Computed values

We ran PBEsol on YCoGeSi [No. 63] and found that its calculated E_g is 0.0 eV.
When Rb₃KZn₂Pb₂ [No. 6] (-1.5% biaxial strain in the (001) plane) is calculated with r²SCAN, the directionally averaged hole effective mass (harmonic mean) is 1.218 m₀, the energy difference ΔE with respect to the unstrained lattice is 0.759 meV atom⁻¹ and the mean in-plane stress (negative in compression) is -0.168 GPa.